When Sn2CdS3 (No. 65) (Amm2 ordered phase) is calculated with HSE06, the DOS within ~0.4 eV of EF is 0.084 states/eV per atom.
We ran HSE06 on Mg4La4Zn3CdIn4 (P-43m) and found that its average volume per atom is 25.2 A^3/atom.
When SrIr2P2 (No. 139) (-3% [110] uniaxial strain) is calculated with HSE06, the calculated VBM–CBM gap is 0.00 eV.
We ran r²SCAN on Ni3GaVSe8 (No. 160) (remark: doubtful: it includes the strain energy of another functional's geometry) and found that its formation energy from the elements is -0.45 eV per atom.
When GeAs2 (No. 55) is calculated with SevenNet-0+D3(BJ) (machine-learned potential), the average volume per atom is 23.2 A^3/atom.
When Sr4ZnCdSi4O2S12 (P-4) is calculated with r²SCAN+D3(BJ)-ATM, the effective mass of electrons is 0.41 mₑ.
We ran r²SCAN on La3Ru2Zn4 (No. 12) and found that its DOS within ~0.2 eV of EF is 0.540 states/eV per atom, its modulus of rigidity (Hill average) is 20.00 GPa, its modulus of elasticity (Hill average) is 54.44 GPa, its VRH Poisson's ratio is 0.361, its longitudinal sound speed in the polycrystalline material is 3.534 km s⁻¹ and its transverse elastic wave velocity in the polycrystal is 1.650 km s⁻¹.
We ran HSE06 on LiMnSb (P4/nmm) (remark: not the ground state) and found that its net spin moment is 1.63 μB per atom.